Simulation summary

compound, symmetry, system, functional, remark, result
Zn2C, No. 224, spin-unpolarized, r²SCAN, -, enthalpy of formation 0.56 eV/atom
tribarium diphosphide, No. 122, (100) surface, r²SCAN, may be polar, surface energy per unit area 0.53 J m⁻²
Mg3Al4Hf(HPO4)4(PO4)4·8H2O, No. 1, -, r²SCAN, -, net spin moment 0.00 μB per atom
Ta2Al4C5, R-3m, interstitial He, r²SCAN, in a cell of 33 atoms, single-atom helium binding energy in the host -2.01 eV; volume change on inserting one He atom 2.8 Å^3
NiCu8, No. 164, -, r²SCAN, -, modulus of rigidity 63 GPa; modulus of elasticity 168 GPa
cobalt(II) pyroarsenate, No. 14, -, r²SCAN+U, -, ρ 4.67 g/cm^3; energy above the convex hull of competing phases 15 meV/atom
ScCo3C, Pm-3m, (111) surface, r²SCAN, -, surface energy per unit area 2.30 J m⁻²
Al5Sb3Te3, No. 25, -, HSE, -, theoretical Eg^dir 1.57 eV; theoretical E_gap with SO coupling 1.43 eV
MgCd2S3, Cmc21, (110) surface, r²SCAN, -, surface energy per unit area 0.49 J m⁻²
Pb7In16ZrO40, No. 42, -, HSE, -, theoretical band gap 1.83 eV
MgBe15Ge16P32, No. 81, -, HSE, -, enthalpy of formation -0.34 eV/atom
KYSiS4, P21, (001) surface, r²SCAN, -, ionization energy 4.46 eV